Simulation summary

We ran r2SCAN on erbium at the tantalum position in ditantalum silicide (I4/mcm, No. 140) (1/16 substitution) and found that its density of states N(E) averaged over approximately EF ± 0.4 eV is 0.553 states/eV per atom, its DOS spin polarization near EF is -1.60 %, its total spin magnetic moment of the cell is 3.009 μ_B and its maximum atom-resolved spin moment is 2.969 μ_B.
We ran SevenNet-0 (machine-learned potential) on Rh2Co3Ni (P3m1, No. 156) and found that its C44 is 59.27 GPa, its Poisson's ratio (Voigt–Reuss–Hill average) is 0.370, its polycrystalline longitudinal elastic wave velocity vl is 5.849 km s⁻¹, its transverse sound velocity vt of the polycrystalline aggregate is 2.656 km s⁻¹ and its Debye temperature ΘD from the average sound velocity is 387.4 K.
We ran HSE06 on a thin film exposing the (001) face of TlCO2H (ca. 9 Å thick) and found that its electron affinity is 2.88 eV.
When cadmium at the gold position (next to 10 Au and 2 Sc) in ScAu5 (P-62m, No. 189) (1/30 substitution) is calculated with PET-MAD-S 1.6 (machine-learned potential), the energy of substitution is -0.38 eV.
When Ga substituting for Hg (site 1 of 3) in Cd5Hg3Se4Te4 (Pm) (1 in 6) is calculated with PBEsol, the energy of substitution is -0.02 eV.
When a neutral Lu vacancy (5-fold site) in Lu4B3C4 (P2/m) (44-atom cell, from the pure elements) is calculated with rVV10 (remark: doubtful: it includes the strain energy of another functional's geometry), the energy of formation is 4.93 eV.
When Au2GaTe3 (Cc, No. 9) is calculated with r2SCAN, the density of states N(E) averaged over approximately EF ± 0.4 eV is 0.369 states/eV per atom.
We ran HSE06 on the (100) face of KMoPO5Cl (P4/nmm, No. 129) (thickness t = 6.4 Å) and found that its VBM depth below vacuum is 6.21 eV.
We ran rev-vdW-DF2 on Bi3GaS3TeSe2 (Pm) and found that its theoretical electronic band gap is 0.52 eV.
We ran optB88-vdW on a neutral ruthenium vacancy in Sr3Ru4Sn4 (I-42m, No. 121) (33-atom simulation cell) and found that its density of states N(E) averaged over approximately EF ± 0.4 eV is 0.670 states/eV per atom.
When NiPdTl12 (I4/mmm) is calculated with PBEsol, the E_f is 0.05 eV atom⁻¹.
When MgZrRh (Pnma, No. 62) is calculated with HISS, the density of states N(E) averaged over approximately EF ± 0.4 eV is 0.472 states/eV per atom.
When zirconium at the titanium position in Ti2V2GaS8 (Imm2, No. 44) (1/4 substitution) is calculated with HSE06, the density of states N(E) averaged over approximately EF ± 0.4 eV is 0.029 states/eV per atom and the DOS spin polarization near EF is 87.50 %.
When the (101) face of Zr4PdAg (P4/mmm, No. 123) (thickness t = 12.6 Å) is calculated with HSE06, the theoretical electronic band gap is 0.00 eV.
When Mg6AuZn (I4/mmm) is calculated with r2SCAN, the density of states N(E) averaged over approximately EF ± 0.2 eV is 0.326 states/eV per atom.
We ran HISS on the (110) face of Sc5MnCu4 (P4/mmm, No. 123) (thickness t = 9.0 Å) and found that its theoretical electronic band gap is 0.00 eV.
When the (100) face of InAl2NP2 (I-4m2, No. 119) (thickness t = 5.6 Å) is calculated with HSE06, the electron affinity is 4.30 eV.
We ran HSE06 on Y2Pd3Pt3Si (P1, No. 1) and found that its density of states N(E) averaged over approximately EF ± 0.4 eV is 0.238 states/eV per atom.
We ran r2SCAN on the (101) face of IrPt4Ni5 (P4/mmm, No. 123) (thickness t = 10.6 Å) and found that its work function is 4.67 eV.
When WRu2Pt (P4/mmm, No. 123) is calculated with r2SCAN-L, the density of states N(E) averaged over approximately EF ± 0.4 eV is 0.591 states/eV per atom.
When Na2AgAsS4 (I-4, No. 82) is calculated with SevenNet-l3i5 (machine-learned potential), the bulk modulus is 23 GPa.
We ran vdW-DF3-opt1 on CsSnSb (C2/m, No. 12) and found that its density of states N(E) averaged over approximately EF ± 0.2 eV is 0.143 states/eV per atom.
We ran r2SCAN on Ti7FeIn4N4 (P-3m1) (middle pair) and found that its d_min(Fe–Fe) is 4.204 angstrom.
We ran r2SCAN on hafnium at the strontium position (next to 4 In and 3 Sn) in Sr2InSn (P2_1/m, No. 11) (1/16 substitution) and found that its energy of substitution is 2.14 eV.
We ran TM on Ba8Au2AgP (P2/m, No. 10) and found that its density of states N(E) averaged over approximately EF ± 0.4 eV is 0.929 states/eV per atom.
We ran rVV10 on lanthanum at the molybdenum position in molybdenite (molybdenum disulfide) (P6_3/mmc, No. 194) (1/8 substitution) and found that its lattice parameter a is 3.337 angstrom, its lattice constant c is 12.26 angstrom, its mean dopant–neighbour distance over the 6 closest atoms is 2.707 angstrom and its relative change in volume per atom is 6.272 %.
When Sb2SSeTe (Pm) is calculated with PET-OMat-S+D3(BJ) (machine-learned potential), the mean atomic volume is 27.4 Å^3/atom.
We ran TASK on ordered CrSn1.5Si0.5 (C2, No. 5) (remark: not the ground state) and found that its theoretical electronic band gap is 0.00 eV.
When the (100) surface of Ca2Ag3In2 (C2/m) (5.1 Å film) is calculated with LDA (remark: doubtful: it includes the strain energy of another functional's geometry), the surface energy γ is 0.91 J m-2.
When AgSnSiAs3 (P1, No. 1) is calculated with PET-MAD-S 1.6 (machine-learned potential), the transverse sound velocity vt of the polycrystalline aggregate is 2.122 km s⁻¹ and the Debye temperature ΘD from the average sound velocity is 241.9 K.
We ran HSE03 on the (100) face of SrBe2PAs (I4mm, No. 107) (thickness t = 5.6 Å) (remark: doubtful: the gap is so narrow that the bands may be crossed or inverted) and found that its theoretical electronic band gap is 0.13 eV.
When the (0001) surface of Pt2In3 (P-3m1) (5.5 Å film) is calculated with PBEsol, the theoretical electronic band gap is 0.00 eV.